Mg(i) in Ge4 Nd1 Ni6 (space group P-6m2) was studied in r2SCAN (remark: 4f moments left out), where its change of the cell's net moment with one Mg atom added equals 0.00 μB.
Mg(i) in orthorhombic beryllium silicon nitride was studied in r2SCAN, where its change of the cell's net moment with one Mg atom added equals 0.00 μB.
Mg(i) in Ga2 Mo1 O6 (space group P42/mnm) was studied in r2SCAN, where its change of the cell's net moment with one Mg atom added equals 0.00 μB.
Within r2SCAN, interstitial Mg in Fe5AlSi4 (space group P4/mmm) is found to have a change of the cell's net moment with one Mg atom added of 0.00 μB.